DFT results

Q: What does DFT (r2SCAN) give for MgRuZn4 (Immm)?
A: The volume is 14 Å³/atom.

Task: estimate the DFT (r2SCAN) result for MgAu3 (Cmcm).
Answer: interband ε2 (0.5 eV) 124, interband ε2 (0.75 eV) 71, interband ε2 (1 eV) 54, interband ε2 (1.25 eV) 36, interband ε2 (1.5 eV) 19 and interband ε2 (2 eV) 7.6

Q: What does r2SCAN shifted to the HSE06 gap give for Zn4SiS6 (Cc)?
A: The onset of direct absorption at 1 per μm is 3.18 eV, the theoretical onset above band gap is 0.32 eV, the onset of direct absorption at 10 per μm is 4.67 eV, the direct absorption at 589 nm is 0.00 per μm and the efficiency of an ideal solar cell 0.5 μm thick by direct absorption is 3.3 %.

Q: What does r2SCAN+U+rVV10 give for Cs2TlMnBr6 (Fm-3m)?
A: The plasma frequency is 1.50 eV, the rms Fermi velocity is 4.33 ×10⁵ m/s and the resistivity times mean free path is 96.0 ×10⁻¹⁶ Ω m².